First-principles data

## amorphous In-Zn mixed oxide with a molar In-to-Zn ratio of 1:3, Zn atom (bonded to 4 O; 3.80 Å from the defect) at interstitial H (charge +1; as a hydroxyl; nearest metals Zn at 2.3 Å, Zn at 2.4 Å, Zn at 2.5 Å, Zn at 2.8 Å and In at 3.3 Å)
r²SCAN results
remark: not checked against measurements; a learned potential made the glass; includes a lasting rearrangement of the glass; without the cell's charged background, about 0.2 eV higher per unit of positive charge; with the core hole its sign may differ
Zn 1s binding energy shift without final-state effects, relative to the Zn average in the defect-free film: -0.36 eV
initial-state chemical shift of the Zn 1s XPS binding energy from the same atom's defect-free value: -0.15 eV

## amorphous Ga-Zn oxide (Ga:Zn = 1:1), Zn atom (neighbours O at 1.92, 1.95, 2.02 and 2.11 Å; nearest metal Ga at 2.83 Å; 3.29 Å from the defect) at an O vacancy (charge +2; the missing O was bonded to 3 Ga; nearest metals Ga at 1.8 Å, Ga at 1.8 Å, Ga at 2.3 Å, Zn at 3.3 Å and Zn at 3.4 Å)
r²SCAN results
remark: not checked against measurements; a learned potential made the glass; includes a lasting rearrangement of the glass; without the cell's charged background, about 0.2 eV higher per unit of positive charge; with the core hole its sign may differ
Zn 1s binding energy shift without final-state effects, relative to the Zn average in the defect-free film: 0.48 eV
initial-state chemical shift of the Zn 1s XPS binding energy from the same atom's defect-free value: 0.48 eV

## amorphous Ga-Zn oxide (Ga:Zn = 1:5), Zn atom (bonded to 5 O; 3.99 Å from the defect) at an O vacancy (charge 0; the missing O was bonded to 1 Ga and 2 Zn; nearest metals Zn at 1.6 Å, Zn at 1.6 Å, Ga at 2.4 Å, Zn at 2.7 Å and Zn at 2.8 Å)
r²SCAN results
remark: not checked against measurements; a learned potential made the glass; with the core hole its sign may differ
Zn 1s binding energy shift without final-state effects, relative to the Zn average in the defect-free film: 0.16 eV
initial-state chemical shift of the Zn 1s XPS binding energy from the same atom's defect-free value: 0.11 eV

## amorphous In-Ga-Zn oxide (In:Ga:Zn = 1:3:6), Zn atom (bonded to 4 O; 3.70 Å from the defect) at an O vacancy (charge +2; the missing O was bonded to 2 Ga and 2 Zn; nearest metals Zn at 2.1 Å, Ga at 2.5 Å, Zn at 2.5 Å, Ga at 3.3 Å and Ga at 3.3 Å)
r²SCAN results
remark: not checked against measurements; a learned potential made the glass; includes a lasting rearrangement of the glass; without the cell's charged background, about 0.2 eV higher per unit of positive charge; with the core hole its sign may differ
Zn 1s binding energy shift without final-state effects, relative to the Zn average in the defect-free film: -0.21 eV
initial-state chemical shift of the Zn 1s XPS binding energy from the same atom's defect-free value: -0.18 eV

## amorphous InGaZnO4 of low density (4.75 g/cm³), Zn atom (bonded to 4 O; 2.67 Å from the defect) at an O vacancy (charge +2; the missing O was bonded to 1 In, 1 Ga and 2 Zn; nearest metals Zn at 1.9 Å, Ga at 2.2 Å, In at 2.6 Å, Zn at 2.7 Å and Zn at 3.0 Å)
r²SCAN results
remark: not checked against measurements; a learned potential made the glass; includes a lasting rearrangement of the glass; without the cell's charged background, about 0.2 eV higher per unit of positive charge; with the core hole its sign may differ
Zn 1s binding energy shift without final-state effects, relative to the Zn average in the defect-free film: 0.60 eV
initial-state chemical shift of the Zn 1s XPS binding energy from the same atom's defect-free value: 0.33 eV

## amorphous In-Zn mixed oxide with a molar In-to-Zn ratio of 1:2, Zn atom (bonded to 5 O; 3.70 Å from the defect) at an O vacancy holding one H (charge +1; as H on metal; the missing O was bonded to 5 Zn; nearest metals Zn at 1.9 Å, Zn at 2.0 Å, Zn at 2.1 Å, Zn at 2.4 Å and Zn at 2.5 Å)
r²SCAN results
remark: not checked against measurements; a learned potential made the glass; without the cell's charged background, about 0.2 eV higher per unit of positive charge; with the core hole its sign may differ
Zn 1s binding energy shift without final-state effects, relative to the Zn average in the defect-free film: -0.11 eV
initial-state chemical shift of the Zn 1s XPS binding energy from the same atom's defect-free value: -0.09 eV

## amorphous In-Ga-Zn oxide (In:Ga:Zn = 3:1:1), Zn atom (bonded to 4 O; to 5 O without the defect; 2.27 Å from the defect) at an O vacancy (charge +2; the missing O was bonded to 2 In, 1 Ga and 1 Zn; nearest metals Zn at 2.3 Å, In at 2.5 Å, In at 2.7 Å, Ga at 2.9 Å and In at 3.1 Å)
r²SCAN results
remark: not checked against measurements; a learned potential made the glass; without the cell's charged background, about 0.2 eV higher per unit of positive charge; with the core hole its sign may differ
Zn 1s binding energy shift without final-state effects, relative to the Zn average in the defect-free film: 0.27 eV
initial-state chemical shift of the Zn 1s XPS binding energy from the same atom's defect-free value: 0.22 eV

## amorphous Ga-Zn oxide (Ga:Zn = 1:2), Zn atom (bonded to 4 O; to 5 O without the defect; 2.42 Å from the defect) at an O vacancy holding two H (charge 0; as two H on metals; the missing O was bonded to 1 Ga and 3 Zn; nearest metals Ga at 1.7 Å, Zn at 2.2 Å, Zn at 2.4 Å, Zn at 2.5 Å and Zn at 3.3 Å)
r²SCAN results
remark: not checked against measurements; a learned potential made the glass; includes a lasting rearrangement of the glass; with the core hole its sign may differ
Zn 1s binding energy shift without final-state effects, relative to the Zn average in the defect-free film: -0.10 eV
initial-state chemical shift of the Zn 1s XPS binding energy from the same atom's defect-free value: 0.42 eV

## In-Ga-Zn oxide (amorphous, 2:1:1 metal atomic ratio), Zn atom (bonded to 4 O; 3.88 Å from the defect) at an O vacancy with one H 2.1 Å away (charge -1; as H on metal; the missing O was bonded to 2 In and 1 Ga; the metals nearest to the vacant site are Ga at 1.5 Å, In at 1.7 Å, In at 2.3 Å, Ga at 3.8 Å and In at 3.9 Å)
r²SCAN results
remark: not checked against measurements; a learned potential made the glass; metals trap two of the electrons, and in HSE06 such forms are almost never as stable as charge +1; without the cell's charged background, about 0.2 eV higher per unit of positive charge; with the core hole its sign may differ
Zn 1s binding energy shift without final-state effects, relative to the Zn average in the defect-free film: 0.01 eV
initial-state chemical shift of the Zn 1s XPS binding energy from the same atom's defect-free value: -0.12 eV

## amorphous In-Zn mixed oxide with a molar In-to-Zn ratio of 1:5, Zn atom (neighbours O at 1.95, 1.95 and 2.02 Å; H at 1.68 Å; nearest metal Zn at 3.02 Å; 1.68 Å from the defect) at an O vacancy holding two H (charge 0; as two H on metals; the missing O was bonded to 2 In and 2 Zn; nearest metals Zn at 1.9 Å, In at 2.2 Å, In at 2.5 Å, Zn at 2.7 Å and Zn at 3.6 Å)
r²SCAN results
remark: not checked against measurements; a learned potential made the glass; with the core hole its sign may differ
Zn 1s binding energy shift without final-state effects, relative to the Zn average in the defect-free film: 0.40 eV
initial-state chemical shift of the Zn 1s XPS binding energy from the same atom's defect-free value: 0.59 eV

## In-Ga-Zn oxide (amorphous, 1:3:2 metal atomic ratio), Zn atom (bonded to 4 O; 3.82 Å from the defect) at an O vacancy (charge 0; the missing O was bonded to 2 Ga and 2 Zn; nearest metals Zn at 1.5 Å, Ga at 1.5 Å, Zn at 2.3 Å, Ga at 2.3 Å and Ga at 3.5 Å)
r²SCAN results
remark: not checked against measurements; a learned potential made the glass; with the core hole its sign may differ
Zn 1s binding energy shift without final-state effects, relative to the Zn average in the defect-free film: 0.13 eV
initial-state chemical shift of the Zn 1s XPS binding energy from the same atom's defect-free value: 0.32 eV

## amorphous In-Ga-Zn oxide (In:Ga:Zn = 2:1:3), Zn atom (bonded to 4 O; 3.62 Å from the defect) at an O vacancy holding one H (charge -1; as H on metal; the missing O was bonded to 2 In and 2 Zn; nearest metals Zn at 1.8 Å, Zn at 1.9 Å, In at 2.4 Å, In at 3.1 Å and Zn at 3.5 Å)
r²SCAN results
remark: not checked against measurements; a learned potential made the glass; the structure isn't a minimum in HSE06; it may ionize in a larger cell; metals trap two of the electrons, and in HSE06 such forms are almost never as stable as charge +1; without the cell's charged background, about 0.2 eV higher per unit of positive charge; with the core hole its sign may differ
Zn 1s binding energy shift without final-state effects, relative to the Zn average in the defect-free film: -0.22 eV
initial-state chemical shift of the Zn 1s XPS binding energy from the same atom's defect-free value: 0.15 eV

## amorphous In-Ga-Zn oxide (In:Ga:Zn = 3:1:2), Zn atom (bonded to 4 O; 3.58 Å from the defect) at an O vacancy holding one H (charge -1; as H on metal; the missing O was bonded to 1 In, 1 Ga and 2 Zn; nearest metals Ga at 2.0 Å, Zn at 2.1 Å, Zn at 2.1 Å, In at 2.5 Å and Ga at 3.3 Å)
r²SCAN results
remark: not checked against measurements; a learned potential made the glass; it may ionize in a larger cell; metals trap two of the electrons, and in HSE06 such forms are almost never as stable as charge +1; without the cell's charged background, about 0.2 eV higher per unit of positive charge; with the core hole its sign may differ
Zn 1s binding energy shift without final-state effects, relative to the Zn average in the defect-free film: -0.04 eV
initial-state chemical shift of the Zn 1s XPS binding energy from the same atom's defect-free value: 0.23 eV

## amorphous Ga-Zn mixed oxide with a molar Ga-to-Zn ratio of 2:1, Zn atom (bonded to 4 O; 2.54 Å from the defect) at interstitial H (charge +1; as a hydroxyl; nearest metals Ga at 2.4 Å, Zn at 2.5 Å, Zn at 2.6 Å, Ga at 2.7 Å and Ga at 3.0 Å)
r²SCAN results
remark: not checked against measurements; a learned potential made the glass; includes a lasting rearrangement of the glass; without the cell's charged background, about 0.2 eV higher per unit of positive charge; with the core hole its sign may differ
Zn 1s binding energy shift without final-state effects, relative to the Zn average in the defect-free film: 0.08 eV
initial-state chemical shift of the Zn 1s XPS binding energy from the same atom's defect-free value: 0.42 eV

## In-Ga-Zn oxide (amorphous, 5:1:3 metal atomic ratio), Zn atom (neighbours O at 1.98, 2.00, 2.06 and 2.35 Å; H at 1.68 Å; nearest metal Zn at 2.65 Å; 1.68 Å from the defect) at interstitial H (charge -1; as H on metal; nearest metals Zn at 1.7 Å, In at 1.9 Å, Zn at 2.6 Å, In at 3.2 Å and In at 3.3 Å)
r²SCAN results
remark: not checked against measurements; a learned potential made the glass; usually not the lowest form at this charge; includes a lasting rearrangement of the glass; without the cell's charged background, about 0.2 eV higher per unit of positive charge; with the core hole its sign may differ
Zn 1s binding energy shift without final-state effects, relative to the Zn average in the defect-free film: 0.46 eV
initial-state chemical shift of the Zn 1s XPS binding energy from the same atom's defect-free value: 0.05 eV

## amorphous In-Zn oxide (In:Zn = 1:1), Zn atom (bonded to 4 O; 3.45 Å from the defect) at interstitial H (charge +1; as a hydroxyl; nearest metals In at 2.6 Å, In at 2.7 Å, In at 2.7 Å, In at 2.8 Å and In at 2.9 Å)
r²SCAN results
remark: not checked against measurements; a learned potential made the glass; without the cell's charged background, about 0.2 eV higher per unit of positive charge; with the core hole its sign may differ
Zn 1s binding energy shift without final-state effects, relative to the Zn average in the defect-free film: 0.05 eV
initial-state chemical shift of the Zn 1s XPS binding energy from the same atom's defect-free value: 0.05 eV